Calculated properties

DFT (PBEsol) run on Mo2W (C2/m) finished: electronic density of states near the Fermi level (within about 0.2 eV) = 0.541 states/eV per atom
DFT (PBEsol) run on SnPbSSe (R3m), (11-20) facet, t_film = 6.4 Å finished: electron affinity (EA) = 3.98 eV
MACE-MPA-0 (machine-learned potential) run on CdSnP2 (cadmium tin diphosphide) (R3m), (11-20) facet, t_film = 8.3 Å finished: surface energy per unit area = 0.40 J m⁻²
DFT-LDA run on Ti3TaSi4 (Pmmm), point defect Nb_Ta, sublattice concentration 1/4 (remark: doubtful: it includes the strain energy of another functional's geometry) finished: substitutional energy = -0.23 eV
DFT (PBE) run on CsSb2S4 (P-1), point defect V_Sb^{0} (site 2 of 2), cell size N_atoms = 28 finished: total magnetic moment per cell = 1 μ_B, maximum local spin moment = 0.135 μ_B
DFT (PBEsol) run on Zr3C2 (R-3c), (0001) facet, t_film = 8.0 Å finished: work function Φ = 4.49 eV
BLYP run on Ti2Hf (C2/m), (1 0 0) facet, t_film = 7.3 Å (remark: doubtful: it includes the strain energy of another functional's geometry) finished: surface energy per unit area = 1.43 J m⁻²
DFT (PBEsol) run on ordered Ga0.6Al0.4P0.8As0.2 (Cm) finished: cell length a = 12.89 Å, b = 3.887 Å, c lattice constant = 9.514 Å, mass per unit volume = 3.700 g/cm^3, nearest-neighbor distance averaged over all atoms = 2.367 Å, conventional unit cell angle β = 119.5 degrees
PBE+D3(BJ) run on ordered W0.5Mo0.5S0.25Se1.75 (P3m1), point defect Nb_W (site 2 of 2), sublattice concentration 1/6 finished: cell length a = 3.278 Å, c lattice constant = 25.20 Å, average distance from the impurity site to the 6 nearest atoms = 2.565 Å, volume change per atom = 0.250 %
DFT (PBE) run on Te2Se (C2), Br substituting for Se, 1 in 8 (remark: doubtful: it includes the strain energy of another functional's geometry) finished: substitutional energy = 0.15 eV
DFT (PBE) run on L12 Pt3Pd, point defect Cd_Pd, x_Cd = 11.1% finished: cell length a = 3.966 Å, average distance from the impurity site to the 12 nearest atoms = 2.827 Å, volume change per atom = 0.630 %
HSE06 hybrid DFT run on Pt2SnS2Se4, nanosheet finished: ionization potential = 6.58 eV